DFT results

| Compound | Space group | System | Theory | Shortest P-Ni distance [Å] | Shortest P-Al distance [Å] | Distance of P from the nearest ideal Al site (a vacated one) [Å] |
|---|---|---|---|---|---|---|
| Ni<sub>2</sub>Al<sub>3</sub> | P-3m1 | P<sub>i</sub> diffusion, P sits on an Al site and kicks that Al out at equilibrium, highest saddle for migration in the (001) plane, coordination 3 Ni, 6 Al, off-site Al host atoms | r2SCAN | 2.27 | 2.32 | 1.44 |